DFT results

| crystal | system | functional | remark | ferroelectric switching barrier [meV per 4-atom cell] |
|---|---|---|---|---|
| 1L-SnS (SnS-type) | at -2% strain along the armchair axis with the other axis held, uniform polarization reversal at fixed lattice | DFT (r2SCAN) | not checked against measurements | 122.80 |
| single-layer SnTe with the SnS-type structure | biaxially strained by +2%, homogeneous polarization reversal with the lattice clamped | DFT (PBEsol) | not checked against measurements | 0.53 |